Simulation summary

Calculations on an In atom (bonded to 5 O; 2.56 Å from the defect) at interstitial H (charge -1; as H on metal; nearest metals Zn at 1.7 Å, Zn at 1.7 Å, In at 2.6 Å, Ga at 3.3 Å and Zn at 3.3 Å) in amorphous InGaZnO₄ with r²SCAN (remark: such values missed their lab check, which had only other elements; a learned potential made the glass; usually not the lowest form at this charge) yield a C_Q (e²qQ/h) of ¹¹⁵In of -328 MHz and an asymmetry parameter of the nuclear quadrupole interaction of 0.56.